{"compound": "4H-SiC", "system": "titanium interstitial defect (Ti_i), 4H polytype, charge +2, 2 unpaired electrons, no free-carrier scattering, 1e20 defects/cm³, averaged over directions", "method": "PBEsol (partly with r2SCAN force constants) + T-matrix and Boltzmann transport", "remark": "the same calculation in r2SCAN missed its lab check on dopants that give free carriers; the defect's scattering is probably a little low; leaves out scattering by the defect's spin or reorientation; from a small supercell, whose images affect the defect strongly; the force constants are rough", "reduction of the lattice thermal conductivity at 300 K [%]": 52, "added thermal resistivity at 300 K [m K/kW]": 2.6}
{"compound": "beta-Ga2O3", "space_group": "C2/m, no. 12", "system": "substitutional cadmium impurity at the gallium site (CdGa), octahedral Ga site, charge -1, no free-carrier scattering, 1e20 defects/cm³, averaged over directions", "method": "r2SCAN + T-matrix and Boltzmann transport", "remark": "this method missed its lab check on dopants that give free carriers; the defect's scattering is probably a little low; probably a little high, from the phonon mesh", "reduction of the lattice thermal conductivity at 300 K [%]": 19, "added thermal resistivity at 300 K [m K/kW]": 12}
{"compound": "bixbyite In2O3", "space_group": "Ia-3", "system": "Gd on In's site, C2-symmetric In site, neutral, 1e20 defects/cm³", "method": "HSE06 (partly with r2SCAN force constants) + T-matrix and Boltzmann transport", "remark": "the same calculation in r2SCAN missed its lab check", "reduction of the lattice thermal conductivity at 300 K [%]": 4.7, "added thermal resistivity at 300 K [m K/kW]": 3.8}
{"compound": "alpha-Ge", "system": "chromium interstitial defect (Cr_i), charge +1, 5 unpaired electrons, no free-carrier scattering, 1e20 defects/cm³", "method": "HSE06 (partly with r2SCAN force constants) + T-matrix and Boltzmann transport", "remark": "the same calculation in r2SCAN missed its lab check on dopants that give free carriers; leaves out scattering by the defect's spin or reorientation", "reduction of the lattice thermal conductivity at 300 K [%]": 31, "added thermal resistivity at 300 K [m K/kW]": 6.7}
{"compound": "C", "space_group": "Fd-3m", "system": "Co on C's site, charge -2, 3 unpaired electrons, no free-carrier scattering, 1e20 defects/cm³", "method": "HSE06 (partly with r2SCAN force constants) + T-matrix and Boltzmann transport", "remark": "the same calculation in r2SCAN missed its lab check on dopants that give free carriers; leaves out scattering by the defect's spin or reorientation; from a small supercell, whose images affect the defect strongly", "reduction of the lattice thermal conductivity at 300 K [%]": 76, "added thermal resistivity at 300 K [m K/kW]": 1.2}
{"compound": "hexagonal GaN", "system": "substitutional lanthanum impurity at the gallium site (LaGa), charge +1, 1 unpaired electron, no free-carrier scattering, 1e20 defects/cm³, averaged over directions", "method": "r2SCAN + T-matrix and Boltzmann transport", "remark": "this method missed its lab check on dopants that give free carriers; the defect's scattering is probably a little low; leaves out scattering by the defect's spin or reorientation; rough, as its electronic state depends on the k-points; sensitive to a small gap between the defect's levels", "reduction of the lattice thermal conductivity at 300 K [%]": 72, "added thermal resistivity at 300 K [m K/kW]": 11}
{"compound": "ZnInGaO4", "space_group": "R3m, no. 160", "system": "substitutional cerium impurity at the indium site (CeIn), ordered model, charge +1, no free-carrier scattering, 1e20 defects/cm³, averaged over directions", "method": "PBEsol (partly with r2SCAN force constants) + T-matrix and Boltzmann transport", "remark": "the same calculation in r2SCAN missed its lab check on dopants that give free carriers; the defect's scattering is probably a little low; the real, disordered material conducts heat much less well; probably a little high, from the phonon mesh", "reduction of the lattice thermal conductivity at 300 K [%]": 7.3, "added thermal resistivity at 300 K [m K/kW]": 3.5}